MnPd2Si (space group Cmcm); PBEsol; theoretical Eg 0.0 eV